Simulation summary

* amorphous phase of InGaZnO$_4$ (3 K/ps quench), Zn atom (neighbours O at 1.94, 1.98 and 2.02 Å; nearest metal Ga at 2.84 Å; 2.06 Å from the defect) at an O vacancy holding one H (charge 0; as H on metal; the missing O was bonded to 1 In, 1 Ga and 2 Zn; nearest metals Ga at 1.8 Å, Zn at 2.1 Å, In at 2.4 Å, Zn at 2.5 Å and Ga at 3.5 Å): r2SCAN meta-GGA (remark: a learned potential made the glass; it may ionize in a larger cell; this form is never the stable one in HSE06) net s spin on the atom (in its PAW sphere) 0.047 electrons, net p spin on the atom (in its PAW sphere) 0.049 electrons, net d spin on the atom (in its PAW sphere) 0.009 electrons
* dissociation of adsorbed CH$_3$CH(CH$_2$)CH$_3$ into adsorbed CH$_3$CH(CH)CH$_3$ and an adsorbed H atom on Al-terminated γ-TiAl(110): optB88-vdW//rev-vdW-DF2 (remark: the same calculation in rev-vdW-DF2 missed its lab check) activation barrier from the adsorbed reactant 0.92 eV
* gaseous Sr(C5Me5)2, name: bis(pentamethylcyclopentadienyl)strontium: B2GP-PLYP-D3(BJ)//ωB97X-D3(BJ) (remark: not checked against measurements) vertical ionization energy 6.78 eV, adiabatic ionization energy 6.45 eV, vertical electron affinity 0.11 eV
* gaseous ZrOBr⁻, singlet, anion of: bromooxozirconium: ωB97M-V//ωB97X-D3(BJ) (remark: spin-contaminated) electronic energy of the triplet relative to the singlet 0.24 eV
* adsorbed GeH$_4$ on clean RuAl(110), coverage 1.00 per nm², reacted: split into GeH2 (on Ru) and 2 × H (on Ru), 2 Ge-H bonds opened: r2SCAN+rVV10 net Bader charge on the adsorbate's original atoms -0.71 e, work function change on adsorption 0.13 eV
* amorphous SiO2 with 4.1 OH per nm², reaction O-H* + Ru(dmbd)(CO)3 → O-Ru(CO)3(dmbd·H)* (Ru(dmbd)(CO)3 = tricarbonyl(2,3-dimethylbutadiene)ruthenium) at a full inhibitor layer of bis(dimethylamino)dimethylsilane (bound by SiMe2(NMe2)2 + H* → SiC4H12N* + C2H7N; 2.1 per nm²), 1.45 nm² cell, gas at 10 Pa: transition-state theory on optB88-vdW//r2SCAN+rVV10 (remark: not checked against measurements; one patch of a glass that a learned potential made; the product can fall back, so it assumes a further step that takes 1 s; the slab has a lower form; with estimated vibrations) log10 of the net rate per site in s⁻¹, ignoring competing reactions (150 °C) -24.9, log10 of the net rate per site in s⁻¹, ignoring competing reactions (250 °C) -20.9, log10 of the net rate per site in s⁻¹, ignoring competing reactions (350 °C) -19.4
* V_O with added N near the a-HfO$_2$/a-InGa$_3$Zn$_2$O$_8$ interface, 0.2 Å deep in a-HfO$_2$, measured from interface 1: HISS (remark: one site in one model; shallow levels aren't counted; the passivant doesn't stay bonded at the defect; includes a wider rearrangement of the stack) stable charge with the Fermi level at the VBM of amorphous InGa3Zn2O8 4 e, stable charge with the Fermi level at the CBM of amorphous InGa3Zn2O8 -1 e
* amorphous HfOF$_2$, ligand transfer F* + AlCl(CH3)2 → CH3* + AlFCl(CH3), which hands CH3 to a top Hf atom (originally bonded to 6 F), 1.39 nm² surface cell: transition-state theory on RPBE//r2SCAN+rVV10 (remark: r2SCAN+rVV10 missed its lab check on barriers; a higher saddle may lie on the way; a lower path may exist; one site of one small amorphous model; the barrier may be largely the molecule's release from another site; the products lie above the transition state) log10 of the rate of crossing the barrier in s⁻¹ (from the gas at 1 Torr, per free site, 350 °C) -7.8, log10 of the rate constant of crossing the barrier in s⁻¹ (from the adsorbed state, 150 °C) -2.2, log10 of the rate constant of crossing the barrier in s⁻¹ (from the adsorbed state, 250 °C) 0.5, log10 of the rate constant of crossing the barrier in s⁻¹ (from the adsorbed state, 350 °C) 2.3
* clean TiN (100) facet, reaction pyrrole → C4H4N* + H* (by C-H scission, with the H going to the surface's N), 1.16 nm² supercell: rev-vdW-DF2//r2SCAN+rVV10 (remark: r2SCAN+rVV10 missed its lab check on barriers; its electronic state is in doubt) activation barrier (from the adsorbed state) 1.27 eV, transition-state energy (relative to the separated reactants) 0.61 eV
* the gas-phase ion-pair formation e⁻ + IrOBr → IrO⁺ + Br⁻ + e⁻: r2SCAN-D4//ωB97X-D3(BJ) (remark: not checked against measurements) thermochemical threshold energy at 0 K 9.59 eV
* polar orthorhombic (Pca2_1) Hf$_{0.5}$Zr$_{0.5}$O$_2$, La on 6.25% of cation sites, Ga on 6.25% of cation sites, compensating O vacancies on 3.12% of O sites, σ = 0, Hf$_{14}$Zr$_{14}$La$_2$Ga$_2$O$_{62}$ SQS (one configuration), lowest path found for P reversal of 32 f.u., no constraint on the path: HSE06 on r2SCAN+rVV10 geometries (remark: not checked against measurements; the path passes a structure below both polar states) switching barrier 5.3 meV per formula unit
* gaseous ZrH3(SH)⁻, doublet, anion of: trihydrido(sulfanyl)zirconium: ωB97X-D3(BJ) Zr-H distance (center to ligand) 1.932 Å, Zr-S distance 2.494 Å, smallest H-Zr-H angle 104 degrees, largest H-Zr-H angle 117 degrees, smallest H-Zr-S angle 106 degrees, largest H-Zr-S angle 120 degrees
* amorphous Ga$_2$O$_3$, O atom (bonded to 3 Ga; 2.61 Å from the defect) at interstitial H (charge +1; as a hydroxyl; nearest metals Ga at 2.4 Å, Ga at 2.4 Å, Ga at 2.7 Å, Ga at 2.7 Å and Ga at 2.7 Å): r2SCAN meta-GGA (remark: such values missed their lab check; a learned potential made the glass) quadrupole coupling C_Q of ¹⁷O 5.56 MHz, field-gradient asymmetry η 0.17
* non-crystalline In–Ga–Zn oxide with [In]:[Ga]:[Zn] = 1:2:1, O atom (bonded to 2 In and 2 Zn; 2.92 Å from the defect) at an O vacancy (charge +2; the missing O was bonded to 2 Ga and 1 Zn; nearest metals Zn at 2.2 Å, Ga at 2.3 Å, Ga at 2.6 Å, Zn at 3.3 Å and Zn at 3.5 Å): HSE06 on r2SCAN geometries (remark: such values missed their lab check; a learned potential made the glass) quadrupole coupling C_Q of ¹⁷O 1.95 MHz
* gas-phase dissociative ionization e⁻ + GaMe2(NEt2) → GaMe2 + NEt2⁺ (rearranged) + 2 e⁻: B2GP-PLYP-D3(BJ)//ωB97X-D3(BJ) (remark: not checked against measurements) thermochemical threshold energy at 0 K 8.53 eV
* HCl-mediated Si–N bond cleavage in the Si(OH)$_3$-NH$_2$ cluster model of SiN_x in water, 1 M pre-complexed etchant, +3 explicit H2O, associative route: ωB97M-V/C-PCM//B3LYP-D4 (remark: this method missed its lab check; the change with temperature is unreliable; ωB97M-V's Si-N barriers are far below those from measured etch rates) log10 of the Eyring rate per bond in s⁻¹ (80 °C, 1 mol/L of preassociated etchant) 5.9
* water attack on a Si(OH)$_3$-CH$_2$SiH$_3$ cluster representing SiC or SiCO with Si–C bond rupture in aqueous medium, 1 further explicit water, in pure water, direct path with no adduct: ωB97M-V/C-PCM//B3LYP-D4 (remark: this method missed its lab check) Gibbs energy barrier at 25 °C (largest rise from the reactants or any minimum reached first) 197.4 kJ/mol, log10 of the Eyring rate per bond in s⁻¹ (25 °C, in pure water) -21.8
* aluminum acetylacetonate species Al(acac)(CH$_3$)$_2$ on Ru(10-15), acac: acetylacetonate: rev-vdW-DF2 (remark: some starts fell apart, so it may be short-lived) zero-point energy change on adsorption -0.08 eV, net Bader charge on the adsorbate -0.13 e, work function change on adsorption (one adsorbate per 1.69 nm²) -0.64 eV, highest harmonic wavenumber of the adsorbate 3069 cm-1
* Mn at the Σ3 (112)[1-10] symmetric tilt grain boundary (coherent twin) in bcc Mo, 1.37 solute atoms per nm²: DFT (PBEsol) (remark: the same calculation in r2SCAN missed its lab check) segregation energy from its most stable site in bulk Mo (negative if bound) (most stable site) -0.14 eV
* electron-induced loss of a singly charged hydrogen cation from gas-phase PH$_2$I leaving neutral PHI and 2 free electrons: r2SCAN-D4//ωB97X-D3(BJ) (remark: not checked against measurements) thermochemical threshold energy at 0 K 16.71 eV
* gas-phase reaction ZnMe(NHtBu) → ZnMe(NH2) + Me2C=CH2: r2SCAN-D4//PBE0-D3(BJ) (remark: not checked against measurements) reaction enthalpy at 298 K 61.7 kJ/mol
* amorphous Si$_3$N$_4$ with surface densities of 4.3 NH$_2$ and 4.3 NH per nm², reaction Ru(C6H6)(chd) → Ru(C6H6)* + chd (Ru(C6H6)(chd) = (benzene)(1,3-cyclohexadiene)ruthenium) at a full inhibitor layer of acetylacetone (enol) (bound by Hacac + NH2* → C5H7O2* + NH3; 3.4 per nm²), less one molecule per cell,, lateral cell area 1.16 nm², under 10 Pa of gas: transition-state theory on HSE06-D3(BJ)//r2SCAN+rVV10 (remark: not checked against measurements; from a constrained structure, not a true saddle; its edge-sharing tetrahedra may be unusually reactive; one patch of a glass that a learned potential made; the slab has a lower form; the true top may be higher; with estimated vibrations) log10 of the rate constant of the reaction from the adsorbed state in s⁻¹ (250 °C) -20.9
* As in place of one N atom in the top plane of the N-terminated ε-TaN(10-11) surface, arsenic relaxes away from the ideal site: r2SCAN+rVV10 on rescaled rev-vdW-DF2 geometries (remark: the same calculation in rev-vdW-DF2 missed its lab check on pure metals; metastable, as the impurity lies lower away from the site) substitution energy (As taken from gaseous AsH3 minus 3/2 H2, N returned to gaseous NH3 minus 3/2 H2) -0.43 eV, segregation energy (from the like site 4.8 Å deep, negative if this site is favored) -5.26 eV
* amorphous Al$_2$O$_3$ with 7.2×10¹⁴ OH/cm², reaction O-H* + GaCl3 → O-GaCl2* + HCl at a full inhibitor layer of (dimethylamino)trimethylsilane (bound by SiMe3(NMe2) + H* → SiC3H9* + C2H7N; 2.7 per nm²), 1.11 nm² supercell: r2SCAN+rVV10 (remark: not checked against measurements; one patch of a glass that a learned potential made; the slab has a lower form) transition-state energy (relative to the separated reactants) -0.13 eV, activation barrier (from the adsorbed state) 1.20 eV, shift of the transition-state energy by the inhibitor (inhibited less uninhibited surface, each at its best site) 0.84 eV, reaction energy (from the separated reactants to the adsorbed products) -0.53 eV, reaction energy (from the separated reactants to the separated products) -0.19 eV
* first transition state in the aqueous cleavage of the Si-O bond of Si(OH)F2-OSiH3 (a cluster model of SiO2) by acid hydrolysis with H3O⁺, 3 further explicit waters, etchant at 1 mol/L, associative path; at this point: Si-O forms: B3LYP-D4/C-PCM Si-O distance (bond to the leaving group) 1.606 Å, magnitude of the imaginary frequency 156 cm-1, Si-O distance (forming bond) 2.261 Å, angle between the forming bond and the bond to the leaving group 84 degrees
* HfSiO4 (I41/amd), Si on Hf's site, charge 0, atom: O with 2 Si at 1.65 to 1.77 Å and 1 Hf at 2.16 Å, 1.8 Å from the defect: r2SCAN meta-GGA Bader charge of O (ground state) -1.57 e, change in the Bader charge of O (from the perfect crystal) -0.09 e
* zinc-blende-type Al$_{0.75}$Sc$_{0.25}$N alloyed with Si, with cation-site fractions of 18.8% Si and 6.25% compensating vacancies, no applied stress, one SQS realization with cell contents Al$_{24}$Sc$_{12}$Si$_9$N$_{48}$: DFT-LDA (remark: not checked against measurements) energy relative to the wurtzite phase 65.5 meV per formula unit
* an N vacancy near the interface of Si4O5N2 on Si(001), 0.4 Å into the amorphous Si4O5N2 from interface 1, at a site bonded to 3 Si: r2SCAN meta-GGA (remark: one site in one model; one charge is only metastable; the same calculation in HSE06 missed its lab check) transition level above valence band of Si (0/-1) 0.98 eV
* wurtzite Al0.67Sc0.33N with Ga on 16.7% of the cation sites, (0001) film at -2% biaxial strain, one quasi-random Al24Sc16Ga8N48 cell, lowest unconstrained path found for polarization reversal in 48 formula units: HSE06 on r2SCAN+rVV10 geometries calculated band gap (at the transition state) 4.3 eV
* gaseous GaMe2(CH2tBu), name: dimethyl(neopentyl)gallium: r2SCAN-D4//ωB97X-D3(BJ) (remark: not checked against measurements) adiabatic ionization energy 7.76 eV
* monoclinic O$_2$Zr (P2$_1$/c), calcium–hydrogen defect pair (Ca$_\text{Zr}$–H$_\text{i}$), charge -1, C1 symmetry, local vibrational mode: the 2nd highest of 2, a bend or wag of H across its bond to O: HSE06 at r2SCAN's lattice harmonic wavenumber 1196 cm-1
* gas-phase reaction Ag(NEt2) → Ag(NHEt) + C2H4: PBE0-D3(BJ) magnitude of the transition state's imaginary frequency 1913 cm-1, C-H distance in the transition state (breaking bond) 1.499 Å, N-C distance in the transition state (breaking bond) 1.518 Å, N-H distance in the transition state (forming bond) 1.251 Å